Calculated properties

[transition-state theory on ωB97M-V//r2SCAN+rVV10] a-SiO2 slab with 4.1 surface OH per nm², reaction O-H* + Hf(MeCp)2Me(OMe) → O-Hf(MeCp)2Me* + MeOH (Hf(MeCp)2Me(OMe) = methoxo(methyl)bis(methylcyclopentadienyl)hafnium) at a full inhibitor layer of (dimethylamino)trimethylsilane (bound by SiMe3(NMe2) + H* → SiC3H9* + C2H7N; 2.8 per nm²), less one molecule per cell,, 1.45 nm² cell, gas at 10 Pa (remark: not checked against measurements; an unconfirmed saddle; one patch of a glass that a learned potential made; the slab has a lower form; with estimated vibrations): activation energy for reaction out of the adsorbed state from the Arrhenius equation at 250 °C = 0.65 eV, log10 of the surface reaction rate constant relative to the adsorbed state, k in s⁻¹, T = 250 °C = 4.5, log10 of the back-reaction rate constant in s⁻¹ at 250 °C = 10.7, log10 γ (γ = reaction probability per collision) at 250 °C = -4.7